Crystal & Functional & Plasma energy [eV] & v_F,rms [×10⁵ m/s] & Interconnect figure of merit ρλ [×10⁻¹⁶ Ω m²] \\
\hline
A15 Cr3Ge & DFT (r2SCAN) & 2.73 & 2.46 & 16.6 \\